Computed values

- Al(111) + 3.6 F/nm² (adsorbed on the bare surface), A = 0.83 nm² per surface cell: r2SCAN+rVV10 (remark: a rebuilt layer, which a real surface needn't reach) mean net atomic charge (Bader) before modification, surface Al that gains 1 added F neighbors 0.01 e, mean interatomic distance, prior to modification, along the Al–Al back bonds that stay intact, for surface Al binding 1 added F 2.833 angstrom, d$_{bb}$(Al–Al), mean over intact back bonds, after modification, surface Al bonded to 1 added F 2.897 angstrom
- initially bare wurtzite ZnO(10$\bar{1}$0) with 3.0 × 10¹⁴ O cm⁻² replaced by S, A = 1.34 nm² per surface cell: r2SCAN+rVV10 mean net atomic charge (Bader) before modification, surface Zn that gains 1 added S neighbors 1.27 e, Q$_{Bader}$ (mean, after modification) of surface Zn bonded to 1 added S 1.16 e, mean Zn–O back-bond length before modification, for back bonds that stay intact, surface Zn bonded to 1 of the added S 1.959 angstrom, mean bond distance from surface Zn carrying 1 added S to its back-bonded O neighbors, intact bonds, after modification 1.952 angstrom
- hydroxylated (0001) surface of α-Al$_2$O$_3$, carrying 15.3 bridging OH per nm², with 2.9 HF per nm² adsorbed, A = 1.37 nm² per surface cell: r2SCAN+rVV10 (remark: a rebuilt layer, which a real surface needn't reach) mean net atomic charge (Bader) before modification, surface Al that gains 1 added F neighbors 2.60 e, Q$_{Bader}$ (mean, after modification) of surface Al bonded to 1 added F 2.60 e, mean Al–O back-bond length before modification, for back bonds that stay intact, surface Al bonded to 1 of the added F 1.897 angstrom, mean bond distance from surface Al carrying 1 added F to its back-bonded O neighbors, intact bonds, after modification 1.884 angstrom
- a rearranged form of amorphous SiO2 with free OH, after adsorbing 2.8 HCl per nm², 1.45 nm² cell: r2SCAN+rVV10 (remark: a rebuilt layer, which a real surface needn't reach; one patch of a glass that a learned potential made) mean net atomic charge (Bader) before modification, surface Si that gains 1 added Cl neighbors 3.34 e, Q$_{Bader}$ (mean, after modification) of surface Si bonded to 1 added Cl 3.30 e, mean Si–O back-bond length before modification, for back bonds that stay intact, surface Si bonded to 1 of the added Cl 1.635 angstrom, mean bond distance from surface Si carrying 1 added Cl to its back-bonded O neighbors, intact bonds, after modification 1.619 angstrom
- aminated monoclinic HfO2(001), with 3.8 bridging NH2 and 3.8 bridging OH per nm², after replacing 2.8 NH2 per nm² by F, A = 1.05 nm² per surface cell: r2SCAN+rVV10 (remark: the starting surface has a lower form) mean net atomic charge (Bader) before modification, surface Hf that gains 1 added F neighbors 2.68 e, Q$_{Bader}$ (mean, after modification) of surface Hf bonded to 1 added F 2.72 e, mean Hf–O back-bond length before modification, for back bonds that stay intact, surface Hf bonded to 1 of the added F 2.124 angstrom, mean bond distance from surface Hf carrying 1 added F to its back-bonded O neighbors, intact bonds, after modification 2.118 angstrom
- Ir(111) + 11.8 S/nm² (adsorbed on the bare surface), A = 0.76 nm² per surface cell: r2SCAN+rVV10 (remark: a rebuilt layer, which a real surface needn't reach) mean net atomic charge (Bader) before modification, surface Ir that gains 1 added S neighbors -0.03 e, Q$_{Bader}$ (mean, after modification) of surface Ir bonded to 1 added S 0.06 e, mean interatomic distance, prior to modification, along the Ir–Ir back bonds that stay intact, for surface Ir binding 1 added S 2.701 angstrom, d$_{bb}$(Ir–Ir), mean over intact back bonds, after modification, surface Ir bonded to 1 added S 2.736 angstrom
- HBr/m-ZrO$_2$($\bar{1}$11) at a coverage of 1.5 HBr per nm², starting from the clean surface, A = 1.33 nm² per surface cell: r2SCAN+rVV10 mean net atomic charge (Bader) before modification, surface Zr that gains 1 added Br neighbors 2.65 e, Q$_{Bader}$ (mean, after modification) of surface Zr bonded to 1 added Br 2.63 e, mean Zr–O back-bond length before modification, for back bonds that stay intact, surface Zr bonded to 1 of the added Br 2.115 angstrom, mean bond distance from surface Zr carrying 1 added Br to its back-bonded O neighbors, intact bonds, after modification 2.163 angstrom
- rearranged form of amorphous Si3N4 with F and NH, after replacing 5.2 N per nm² by 3 F each, A = 1.16 nm² per surface cell: r2SCAN+rVV10 (remark: a rebuilt layer, which a real surface needn't reach; one patch of a glass that a learned potential made) mean net atomic charge (Bader) before modification, surface Si that gains 1 added F neighbors 3.21 e, Q$_{Bader}$ (mean, after modification) of surface Si bonded to 1 added F 3.26 e, mean Si–N back-bond length before modification, for back bonds that stay intact, surface Si bonded to 1 of the added F 1.740 angstrom, mean bond distance from surface Si carrying 1 added F to its back-bonded N neighbors, intact bonds, after modification 1.725 angstrom
- Si(100)-p(2×2) + 3.4 H/nm², adsorbed on the bare buckled-dimer surface, A = 1.18 nm² per surface cell: r2SCAN+rVV10 mean net atomic charge (Bader) before modification, surface Si that gains 1 added H neighbors -0.01 e, Q$_{Bader}$ (mean, after modification) of surface Si bonded to 1 added H 0.70 e, mean interatomic distance, prior to modification, along the Si–Si back bonds that stay intact, for surface Si binding 1 added H 2.352 angstrom, d$_{bb}$(Si–Si), mean over intact back bonds, after modification, surface Si bonded to 1 added H 2.374 angstrom
- AlN(10-10), with one OH on each top Al and one H on each top N, after adsorbing 2.2 HCl per nm², A = 0.93 nm² per surface cell: r2SCAN+rVV10 (remark: a rebuilt layer, which a real surface needn't reach; the starting surface has a lower form) mean Bader charge before the modification, lifted surface Al bonded to 2 Cl of the added atoms 2.52 e, mean Bader charge after the modification, lifted surface Al bonded to 2 Cl of the added atoms 2.53 e
- Cl adsorbed at 11.9 nm⁻² on Ru(0001) bearing a 0.25 ML (2×2) adlayer of hcp-site O, A = 1.01 nm² per surface cell: r2SCAN+rVV10 (remark: a rebuilt layer, which a real surface needn't reach) mean net atomic charge (Bader) before modification, surface Ru that gains 1 added Cl neighbors 0.18 e, Q$_{Bader}$ (mean, after modification) of surface Ru bonded to 1 added Cl 0.38 e, mean bond length before surface modification of the Ru–O and Ru–Ru backbonds that stay unbroken (surface Ru that binds 1 of the added Cl atoms) 2.611 angstrom, modified-surface average length of uncleaved back bonds to oxygen and ruthenium, for surface ruthenium bound to 1 of the introduced chlorine atoms 2.608 angstrom
- Mo(100) + 10.1 F/nm² (adsorbed on the bare surface), A = 0.79 nm² per surface cell: r2SCAN+rVV10 (remark: r2SCAN+rVV10's magnetism here may be an artefact) mean net atomic charge (Bader) before modification, surface Mo that gains 2 added F neighbors -0.10 e, Q$_{Bader}$ (mean, after modification) of surface Mo bonded to 2 added F 0.65 e, mean interatomic distance, prior to modification, along the Mo–Mo back bonds that stay intact, for surface Mo binding 2 added F 2.713 angstrom, d$_{bb}$(Mo–Mo), mean over intact back bonds, after modification, surface Mo bonded to 2 added F 2.845 angstrom
- rearranged bare (010)-oriented beta-Ga$_2$O$_3$ surface that has adsorbed 2.9 × 10¹⁴ HBr molecules/cm², A = 1.37 nm² per surface cell: r2SCAN+rVV10 mean net atomic charge (Bader) before modification, surface Ga that gains 1 added Br neighbors 1.90 e, Q$_{Bader}$ (mean, after modification) of surface Ga bonded to 1 added Br 1.86 e, mean Ga–O back-bond length before modification, for back bonds that stay intact, surface Ga bonded to 1 of the added Br 1.875 angstrom, mean bond distance from surface Ga carrying 1 added Br to its back-bonded O neighbors, intact bonds, after modification 1.974 angstrom
- initially bare W(110), after adsorbing 1.2 O per nm², 0.85 nm² cell: r2SCAN+rVV10 mean net atomic charge (Bader) before modification, surface W that gains 1 added O neighbors -0.07 e, Q$_{Bader}$ (mean, after modification) of surface W bonded to 1 added O 0.30 e, mean interatomic distance, prior to modification, along the W–W back bonds that stay intact, for surface W binding 1 added O 2.717 angstrom, d$_{bb}$(W–W), mean over intact back bonds, after modification, surface W bonded to 1 added O 2.744 angstrom
- initially bare CoSi2(111), ending in a Si-Co-Si trilayer, after adsorbing 0.9 F per nm², A = 1.10 nm² per surface cell: r2SCAN+rVV10 mean net atomic charge (Bader) before modification, surface Si that gains 1 added F neighbors 0.41 e, Q$_{Bader}$ (mean, after modification) of surface Si bonded to 1 added F 1.18 e, mean Si–Co back-bond length before modification, for back bonds that stay intact, surface Si bonded to 1 of the added F 2.264 angstrom, mean bond distance from surface Si carrying 1 added F to its back-bonded Co neighbors, intact bonds, after modification 2.309 angstrom
- pristine MgO(100) after adsorption of 0.7 HBr/nm², A = 1.41 nm² per surface cell: r2SCAN+rVV10 mean net atomic charge (Bader) before modification, surface O that gains 1 added H neighbors -1.74 e, Q$_{Bader}$ (mean, after modification) of surface O bonded to 1 added H -1.57 e, mean O–Mg back-bond length before modification, for back bonds that stay intact, surface O bonded to 1 of the added H 2.103 angstrom, mean bond distance from surface O carrying 1 added H to its back-bonded Mg neighbors, intact bonds, after modification 2.213 angstrom
- a-TiO$_2$(101) (a = anatase), initially bare, with 2.6 O per nm² each replaced by 2 Cl, A = 1.16 nm² per surface cell: r2SCAN+rVV10 mean net atomic charge (Bader) before modification, surface Ti that gains 1 added Cl neighbors 2.31 e, Q$_{Bader}$ (mean, after modification) of surface Ti bonded to 1 added Cl 2.29 e, mean Ti–O back-bond length before modification, for back bonds that stay intact, surface Ti bonded to 1 of the added Cl 1.950 angstrom, mean bond distance from surface Ti carrying 1 added Cl to its back-bonded O neighbors, intact bonds, after modification 1.947 angstrom
- initially unpassivated RuAl(110) with sulfur adsorbed to an areal density of 16.0 atoms/nm², A = 1.00 nm² per surface cell: r2SCAN+rVV10 (remark: a rebuilt layer, which a real surface needn't reach; r2SCAN+rVV10's magnetism here may be an artefact) mean net atomic charge (Bader) before modification, surface Ru that gains 2 added S neighbors -1.96 e, Q$_{Bader}$ (mean, after modification) of surface Ru bonded to 2 added S -0.84 e, mean Ru–Al back-bond length before modification, for back bonds that stay intact, surface Ru bonded to 2 of the added S 2.574 angstrom, mean bond distance from surface Ru carrying 2 added S to its back-bonded Al neighbors, intact bonds, after modification 2.654 angstrom
- initially bare GaN(10$\bar{1}$0) after substitution of 4.1 N per nm², each by 3 Cl, A = 0.99 nm² per surface cell: r2SCAN+rVV10 (remark: a rebuilt layer, which a real surface needn't reach) mean net atomic charge (Bader) before modification, surface Ga that gains 1 added Cl neighbors 1.64 e, Q$_{Bader}$ (mean, after modification) of surface Ga bonded to 1 added Cl 1.65 e, mean Ga–N back-bond length before modification, for back bonds that stay intact, surface Ga bonded to 1 of the added Cl 1.925 angstrom, mean bond distance from surface Ga carrying 1 added Cl to its back-bonded N neighbors, intact bonds, after modification 1.916 angstrom
- initially bare Ge(100), with buckled dimers (p(2×2)), after adsorbing 9.4 Br per nm², 1.28 nm² cell: r2SCAN+rVV10 (remark: a rebuilt layer, which a real surface needn't reach) mean net atomic charge (Bader) before modification, surface Ge that gains 1 added Br neighbors 0.05 e, Q$_{Bader}$ (mean, after modification) of surface Ge bonded to 1 added Br 0.42 e, mean interatomic distance, prior to modification, along the Ge–Ge back bonds that stay intact, for surface Ge binding 1 added Br 2.495 angstrom, d$_{bb}$(Ge–Ge), mean over intact back bonds, after modification, surface Ge bonded to 1 added Br 2.497 angstrom
- initially bare TiN(100), after replacing 5.6 N per nm² by 2 O each, 0.71 nm² cell: r2SCAN+rVV10 (remark: a rebuilt layer, which a real surface needn't reach) mean Bader charge before the modification, lifted surface Ti bonded to 4 O of the added atoms 1.84 e, mean Bader charge after the modification, lifted surface Ti bonded to 4 O of the added atoms 2.21 e
- Ag(111) + 6.9 I/nm² (adsorbed on the bare surface), A = 0.86 nm² per surface cell: r2SCAN+rVV10 (remark: a rebuilt layer, which a real surface needn't reach) mean Bader charge before the modification, lifted surface Ag bonded to 3 I of the added atoms -0.02 e, mean Bader charge after the modification, lifted surface Ag bonded to 3 I of the added atoms 0.27 e, mean Ag–Ag back-bond length before modification (intact bonds, lifted surface Ag bonded to 3 added I) 2.882 angstrom, mean Ag–Ag back-bond length after modification (intact bonds, lifted surface Ag bound to 3 added I) 2.878 angstrom
- initially bare NiAl(110), after adsorbing 4.3 Cl per nm², 0.92 nm² cell: r2SCAN+rVV10 mean net atomic charge (Bader) before modification, surface Ni that gains 1 added Cl neighbors -1.81 e, Q$_{Bader}$ (mean, after modification) of surface Ni bonded to 1 added Cl -1.48 e, mean Ni–Al back-bond length before modification, for back bonds that stay intact, surface Ni bonded to 1 of the added Cl 2.448 angstrom, mean bond distance from surface Ni carrying 1 added Cl to its back-bonded Al neighbors, intact bonds, after modification 2.466 angstrom
- Ni(111) + 9.6 H/nm² (adsorbed on the bare surface), A = 0.62 nm² per surface cell: r2SCAN+rVV10 (remark: its electronic state is in doubt) mean net atomic charge (Bader) before modification, surface Ni that gains 2 added H neighbors -0.04 e, Q$_{Bader}$ (mean, after modification) of surface Ni bonded to 2 added H 0.12 e, mean interatomic distance, prior to modification, along the Ni–Ni back bonds that stay intact, for surface Ni binding 2 added H 2.446 angstrom, d$_{bb}$(Ni–Ni), mean over intact back bonds, after modification, surface Ni bonded to 2 added H 2.457 angstrom